Simulation summary

lanthanum palladium phosphide (LaPdP) (P6$_3$/mmc)
functional: optB86b-vdW
E$_f$: -1.34 eV atom⁻¹

RbReO4 (I-42m)
functional: r2SCAN meta-GGA
E$_f$: -1.98 eV atom⁻¹
measured: RbReO4 (I41/a): formation enthalpy -1102.9 kJ/mol, or -1.9051 eV/atom (298 K)

RhPdSi (P-62m)
functional: DFT (PBEsol)
E$_f$: -0.74 eV atom⁻¹

molybdenum palladium phosphide (Mo$_4$PdP$_5$) (P6$_3$/mmc)
functional: r2SCAN meta-GGA
E$_f$: -0.52 eV atom⁻¹